Formula	System	Theory	Remark	¹¹⁵In C_Q [MHz]
low-density a-InGaZnO4 model with ρ = 4.75 g·cm⁻³	In atom (bonded to 5 O; 2.74 Å from the defect) at interstitial H (charge -1; as a hydroxyl; nearest metals In at 2.7 Å, In at 2.8 Å, In at 2.8 Å, Ga at 2.8 Å and Ga at 2.9 Å)	HSE06 on r²SCAN geometries	such values missed their lab check, which had only other elements; a learned potential made the glass; it may ionize in a larger cell; metals trap two of the electrons, and in HSE06 such forms are almost never as stable as charge +1; includes a lasting rearrangement of the glass	-414